First-principles data

According to transition-state theory on r²SCAN+rVV10 with PBEsol's prefactor, an Cu adatom at a close-packed step on Cu(100) with Co at alternate step-edge sites (remark: this method missed its lab check on barriers; the added element's arrangement is assumed) has a rate per path of descending the step by a hop (25 °C) of 0.0047 s⁻¹, a rate per path of descending the step by a hop (100 °C) of 4.7 s⁻¹, a rate per path of descending the step by a hop (250 °C) of 12000 s⁻¹ and a rate per path of descending the step by a hop (400 °C) of 970000 s⁻¹.
At the transition-state theory on r²SCAN+rVV10 with PBEsol's prefactor level, a single adatom of Mo at a step of type A (square microfacet) on Rh(111) (remark: this method missed its lab check on barriers; the adatom is metastable, as it's lower once it enters or rearranges the surface; the slab's magnetism may be an artefact) shows a rate per path of descending the step by a hop (25 °C) of 1.9e-05 s⁻¹, a rate per path of descending the step by a hop (100 °C) of 0.056 s⁻¹, a rate per path of descending the step by a hop (250 °C) of 510 s⁻¹ and a rate per path of descending the step by a hop (400 °C) of 80000 s⁻¹.